DFT results

Formula, Symmetry, Case, Theory, Remark, Result
In3AlAs4, "P-43m, #215", "Rh_Al, ordered phase of the alloy", HSE06, -, lowest value of q among the stable charge states -1 e
IrAl, Pm-3m, "Os migration by the vacancy mechanism, on Ir's site, paired with a vacancy of Ir", PBEsol on r2SCAN geometries, not checked against measurements, binding energy of the solute–vacancy pair (positive values mean binding) -0.07 eV
SiCl2F2(ads) → SiClF2(ads) + Cl(ads) on CoSi2(110) with mixed Co/Si termination, -, -, RPBE//rev-vdW-DF2, -, TS energy vs. gas-phase reactant 1.09 eV
"one Pt atom on free-standing monolayer 1H-MoS2 with a 21.8° tilt boundary of pentagons and heptagons, with S-S bonds", -, -, RPBE on r2SCAN+rVV10 geometries, not checked against measurements; a trap on the path costs more to leave; leaving the opening costs more, out-of-plane migration barrier through the layer from the landing site 1.06 eV
In2O3 with an amorphous structure, -, "In atom (bonded to 5 O; 3.57 Å from the defect) at interstitial H (charge -1; as a hydroxyl; nearest metals In at 2.5 Å, In at 2.6 Å, In at 2.8 Å, In at 2.9 Å and In at 3.0 Å)", r²SCAN, "such values missed their lab check, which had only other elements; a learned potential made the glass; it may ionize in a larger cell; metals trap two of the electrons, and in HSE06 such forms are almost never as stable as charge +1; includes a lasting rearrangement of the glass", nuclear quadrupole interaction constant C_Q(¹¹⁵In) 275 MHz; η (EFG) 0.34
4H-SiC, -, "Si_C-F_i associate, ground-state configuration in each charge state", HSE06, not checked against measurements, "E(3+/+) - E_VBM 0.69 eV; dε(+3/+1)/dP, referenced to the VBM 16 meV/GPa; pressure coefficient of the depth of the (+3/+1) charge transition level below the conduction band edge -14 meV/GPa"
a bilayer of GaSe-type GaInS2 (S-Ga-In-S from the bottom) on ZrS2 midway between AbC AbbA and AbC BccB stacking, -, "sites lettered from the bottom, anions in capitals, strained to a common lattice", HSE06-D3(BJ) on r2SCAN+rVV10 geometries, not checked against measurements, potential step (top vacuum minus bottom vacuum) -424.4 mV
bare Ru(0001), -, "band of the symmetric C-H stretch of CH3 bonded to Si (one mode per cell) at the reacting site after the step SiMe3* → SiMe2* + Me* (earlier: SiMe3(NMe2) dissociates at its bond to NMe2), 1.0 nm² cell", rev-vdW-DF2, the product may have lower forms, mean bond length ⟨r⟩ of the stretching bonds 1.103 Å
bare β-Si3N4 (10-10) surface, -, "C atom (in a molecule with no bond to the surface; bonded to 3 H and Ga; C-Ga 1.92 Å) of intact adsorbed GaMe3, areal coverage of 0.76 per square nanometer", r2SCAN+rVV10, "partly dissociated, with a bond stretched by over 18%; at best metastable, as a reacted form is lower", C–H bond length 1.09 Å; vertical distance above the highest heavy atom of the adsorbate-free surface 5.4 Å
Rh(C2H4)2 adsorbed on Al/Rh-terminated RhAl(110) precovered with 4.0 Al(CH3) per nm², -, 1.01 nm² cell, optB88-vdW//rev-vdW-DF2, the same calculation in rev-vdW-DF2 missed its lab check on clean surfaces; an adsorbed state may be short-lived, formation energy referenced to solid Rh and gas-phase CH4 and H2 3.01 eV; change in adsorption energy relative to the clean surface (positive = weaker binding) -0.11 eV
surface reaction AlH2Cl* → AlHCl* + H* over θ-CuAl2(101) (Al/Cu termination), -, -, harmonic transition-state theory on rev-vdW-DF2, this method missed its lab check on barriers, "log10 of the forward rate constant in s⁻¹ at 200 °C 11.5; log10 of the forward rate constant in s⁻¹ at 300 °C 11.8; log10 of the forward rate constant in s⁻¹ at 400 °C 12.0; log10 of the reverse rate coefficient in s⁻¹ per surface site at 300 °C, for unit coverages of the reacting species 10.0; log10 of the probability of reaction per surface impingement from the gas at 300 °C 0.0"
cubic La2O3, "Ia-3, #206", B_O, DD-RSH-CAM, r2SCAN misplaces the host's 4f levels; a charge may not be stable; the host's gap may be too wide, E(−/2−) - E_VBM 5.72 eV; E_CBM - E(−/2−) 0.50 eV; E(2−/3−) - E_VBM 5.73 eV; E_CBM - E(2−/3−) 0.49 eV